First-principles data

Crystal; Space group; Case; Method; Remark; Relative energy vs. the C2/m ordering with 50% heteroatomic pairs [meV per atom]
YSc2N3; P-3m1; -; GGA-PBE; -; -10.41
Pt3S2Se4; C2/m; ordering with C2/m symmetry, 44% of pairs unlike; PET-OMAD-S (machine-learned potential); doubtful: it includes the strain energy of another functional's geometry; 2.432
Mg2ZnO3; C2/m; ordering with C2/m symmetry, 44% of pairs unlike; GGA-PBEsol; -; 2.399
Ta2Nb4C3; Cm; -; GGA-PBE; doubtful: it includes the strain energy of another functional's geometry; -0.416
AlSc2N3; C2/m; C2/m order with 44% unlike pairs; GGA-PBE; -; -25.21
Hf2TaC3; C2/m; -; DFT-LDA; doubtful: it includes the strain energy of another functional's geometry; -1.302
In5Al3N8; P1; -; GGA-PBEsol; -; -244.9